Simulation summary

Within PBEsol, chlorine incorporated on the oxygen sublattice (4-fold site) in NaCu$_7$O$_4$ (space group C2/m, monoclinic) (sublattice concentration 1/8) is found to have an average distance from the dopant site to its 4 nearest neighbors of 2.406 angstrom and a volumetric strain based on volume per atom of 0.779 %.
Within r2SCAN, a F substitutional on O (1-fold site) in CuPb₂TeO₆ (space group I4/m, no. 87) (1 out of 30) is found to have a total magnetic moment per cell of 4 μB and a largest local spin magnetic moment μ$_{spin}$ of 0.653 μB.
Within PBEsol, AuCu3-type YIn$_3$(111) surface (space group Pm$\bar{3}$m, cubic) (5.3 Å thick film) is found to have a work function Φ of 3.59 eV.
NbSiC$_2$(10$\bar{1}$0) surface (space group P6$_3$mc, hexagonal) (11.0 Å thick film) was studied in PBE, where its calculated E$_{gap}$ equals 0.00 eV.